{"compound": "Pt6GeSi2", "space_group": "Fmmm, no. 69", "method": "WC", "density of states within about 0.2 eV of the Fermi energy [states/eV per atom]": 0.262}
{"compound": "NiAg2CuAl4", "space_group": "P3m1, no. 156", "method": "TPSS", "density of states within about 0.2 eV of the Fermi energy [states/eV per atom]": 0.202}
{"compound": "3R-TaS2", "space_group": "R3m", "system": "-0.5% uniaxial strain along [1-100]", "method": "vdW-DF-C09", "density of states within about 0.2 eV of the Fermi energy [states/eV per atom]": 0.779, "average Fermi velocity [10⁵ m/s]": 2.619}
{"compound": "TaRu2Co", "space_group": "Pmm2, no. 25", "method": "DFT (LDA)", "density of states within about 0.2 eV of the Fermi energy [states/eV per atom]": 1.113}
{"compound": "Ti4SnC2Se", "space_group": "P-6m2, no. 187", "method": "v2-sregTM", "density of states within about 0.2 eV of the Fermi energy [states/eV per atom]": 0.447}
{"compound": "CoNi2Pd", "space_group": "P4/mmm", "system": "+2% biaxial strain in the (001) plane", "method": "DFT (LDA)", "density of states within about 0.2 eV of the Fermi energy [states/eV per atom]": 1.210, "average Fermi velocity [10⁵ m/s]": 2.839, "spin polarization near the Fermi level [%]": -64.28, "largest on-site spin moment [μ_B]": 1.760}
{"compound": "Pd2In3", "space_group": "P-3m1, no. 164", "system": "ε_biax = -1.2% in the (0001) plane", "method": "DFT (r2SCAN)", "density of states within about 0.2 eV of the Fermi energy [states/eV per atom]": 0.261, "mean in-plane stress σ∥ (positive = tensile) [GPa]": -2.455}
{"compound": "Cd2LaAuTe4", "space_group": "P2/m, no. 10", "method": "TASK", "density of states within about 0.2 eV of the Fermi energy [states/eV per atom]": 0.100}